Simulation summary

1. PdPtSn₈ (C222, #21): r²SCAN energy of mixing from PtSn4 and PdSn4 in the Ccce structure 2.167 meV/atom
2. TaWAs₄ (Cm, #8), neutral As vacancy defect (VAs) (next to 3 As, 2 Ta and 3 W), supercell size: 36 atoms, reference: pure elements: GGA-PBE defect formation energy 1.91 eV
3. MoSi (P2₁3, #198): GGA-PBE (remark: doubtful: the average over energy may be far from the value at the Fermi level itself, and can even change the other way) density of states within about 0.4 eV of the Fermi level 0.662 states/eV per atom
4. (100)-oriented CaCoNiAs₂ surface (I4̄m2, #119), 8.0 Å thick film: MACE-MPA-0 (machine-learned potential) surface energy 0.91 J/m²
5. zinc-blende Si₀.₅Sn₀.₅: GGA-PBE longitudinal speed of sound in a polycrystal 4.904 km/s, transverse speed of sound in a polycrystal 2.920 km/s, elastic Debye temperature 317.2 K
6. (0001)-oriented ordered Si₀.₅Ge₀.₅ surface (R3̄m, #166), 12.9 Å thick hydrogen-passivated film: PBE0@PBE calculated band gap 2.24 eV [experiment: Si0.5Ge0.5 (alloy, amorphous): optical gap = 1.43 eV (film, hydrogenated a-Si,Ge:H, about 50 at.% Ge, magnetron sputtered, Tauc plot)]
7. (100)-oriented ordered Ga₀.₂Al₀.₈As surface (I4̄, #82), 9.0 Å thick film: GGA-PBE electron affinity 4.35 eV
8. (112̄0)-oriented NiFe surface (R3̄m, #166), 4.9 Å thick film: GGA-PBEsol work function 4.38 eV
9. SnPtS₄ (P3̄m1, #164), I atom occupying a S lattice site (IS) (next to 3 Pt), 1 out of 16: r2SCAN+D3(BJ) lattice constant a 3.624 Å, lattice constant c 11.49 Å, mean distance from the doped site to its 3 nearest neighbours 2.733 Å, change in volume per atom 4.586 %
10. rock-salt zirconium nitride, neutral Zr vacancy defect (VZr), in the nitrogen-rich limit, using a cell of 32 atoms: revPBE (remark: doubtful: it includes the strain energy of another functional's geometry) defect formation energy -0.84 eV
11. Bi₂AsSbSe₃Te₃, nanosheet: GGA-PBEsol mean electron mass 0.10 electron masses
12. GeSi₅ (I4̄m2, #119): GGA-PBEsol energy of formation 0.01 eV per atom
13. CoAgAl₄ (R3̄m, #166), Pd atom occupying a Co lattice site (PdCo), 1 out of 4: LDA (remark: doubtful: it includes the strain energy of another functional's geometry) substitution energy -0.85 eV
14. rock-salt indium nitride: r²SCAN bulk modulus 186 GPa [experiment: bulk modulus = 163 GPa (rock-salt, high-pressure phase, zero-pressure value, energy-dispersive XRD)]
15. (110)-oriented BaMg₂Tl surface (Fm3̄m, #225), 8.1 Å thick film: GGA-PBEsol surface energy 0.53 J/m²
16. (110)-oriented ordered Ge₀.₅Si₀.₅O₂ surface (C222₁, #20), 15.2 Å thick film: HSE06@PBE calculated band gap 6.01 eV